Calculated properties

- amorphous BN with sp² bonding, reaction B-N + HCl → B-Cl + H-N of one molecule with one B-N bond, attack on the B of an BN3 unit at one 1.44 Å bond chosen for a low saddle point, leaving N shared by 3 B at 106° and 112° to that bond: PBE0-D3(BJ) on r2SCAN+rVV10 geometries (remark: barely checked against measurements; the glass is a bond-switching model; probably about 0.2 eV too low, to judge by coupled cluster on molecules; the highest of 2 saddles; next to no barrier is left with zero-point energy) transition-state energy above the molecule's lowest state beside the bond 0.05 eV